Calculated properties

We ran r²SCAN on r²SCAN+rVV10 geometries on a surface Hf atom (bonded to 4 O, and to O of the adsorbate; 0.8 Å below the adsorbate-free surface's top heavy atom) beside reacted iPrOH (split into C3H7O (on Hf) and H (on O)) on bare monoclinic HfO2(001) (coverage 0.95 per nm²) (remark: the surface is metastable, as it has a lower form; other products may be lower) and found that its Hf Bader charge (ground state) is 2.54 e and its net Bader charge of the core-ionized hafnium atom, core-hole charge included is 2.69 e.